amorphous SiO2 with 4.1 OH per nm², band of the antisymmetric deformation of CH3 bonded to C (mixed with the scissor of CH2 bonded to two C; 2 modes per cell) at the reacting site before the step O-H* + O-Si(nPr)Cl2* → (O)2Si(nPr)Cl* + HCl (earlier: Si(nPr)Cl3 binds at O-H and loses Cl as HCl), 1.5 nm² cell
functional: r2SCAN+rVV10
remark: not checked against measurements; one small patch, and a learned potential made the glass
absolute IR intensity A per cell (E-field perpendicular to the surface): 2.2 km/mol